Computed values

Q: What does r2SCAN meta-GGA give for hexagonal ZrRuNb₂N₄ (space group P6̄m2, No. 187)?
A: The D(E) averaged from about 0.2 eV below to about 0.2 eV above EF is 0.460 states/eV per atom.